According to transition-state theory on ωB97M-V//r2SCAN+rVV10 with a CCSD(T) cluster correction, the reaction PH3(g) + H* → PH2* + H2(g) (exchange with a surface group; the two bonds swap partners) at a surface Si atom on (111) face of silicon capped with hydrogen atoms (cell cross-section 1.15 nm² parallel to the surface) (remark: not checked against measurements) has a log10 r (r in s⁻¹ per free site), from the gas phase at 1 Torr and 400 °C of -14.2, a log10 r (r in s⁻¹ per free site), from the gas phase at 1 Torr and 600 °C of -10.2, a log10 r (r in s⁻¹ per free site), from the gas phase at 1 Torr and 800 °C of -7.6 and a log10 r (r in s⁻¹ per free site), from the gas phase at 1 Torr and 1000 °C of -5.8.